Computed values

vdW-DF3-opt2 predicts that a neutral vacant Hf site in Al3 Co2 Hf3 Rh1 in P31m (supercell of 27 atoms) has an electronic DOS in a window of about ±0.4 eV centered on the Fermi energy of 0.695 states/eV per atom. HSE12s gives In4 Pd11 Si1 in Immm (mid pair) (remark: doubtful: it includes the strain energy of another functional's geometry) a binding energy Eb of the defect pair (negative for attraction) of -0.539 eV. PBEsol+SOC predicts that the (110) surface of TiMnCoGe in F-43m (4.1 Å film) (remark: doubtful) has a net spin moment of 0.43 μB/atom. HISS gives Zn substituting for Ag in Fe2AgS3 in Cmce (1 in 4) an electronic DOS in a window of about ±0.4 eV centered on the Fermi energy of 0.212 states/eV per atom. DFT (r2SCAN) gives Ag2 F6 Ir1 in P-31m an enthalpy of formation of -1.48 eV/atom. r2SCAN+rVV10 gives the (10-10) surface of La3CoAl3Si2 in P-62m (12.2 Å film) an E_vac − EF of 2.72 eV. PET-OMat-S+D3(BJ) (machine-learned potential) gives H6 Rb3 Rh1 in Fm-3m an enthalpy of formation of -0.36 eV/atom. DFT (r2SCAN) predicts that a (001)-oriented surface of Au2 Ni1 Zn2 in C2/m (slab thickness = 15.9 Å) has a surface formation energy of 0.84 J/m². r2SCAN+SOC gives a neutral Al vacancy in NbCuAl2 in P4/mmm (32-atom cell) an electronic DOS in a window of about ±0.4 eV centered on the Fermi energy of 0.336 states/eV per atom. DFT (LDA) predicts that Bi1 Sb1 Se1 Te2 in Cm has a me* of 0.15 m_0. DFT-PBEsol gives a neutral Ge-on-Al antisite (site 1 of 3) in Al5Ge in Cmmm (36-atom cell, Al-rich) an energy of formation of -0.01 eV. hybrid DFT (HSE06) gives substitutional P on the N site in C1 N4 Nb8 in P4/mmm (x_P = 12.5%) an electronic DOS in a window of about ±0.4 eV centered on the Fermi energy of 0.398 states/eV per atom.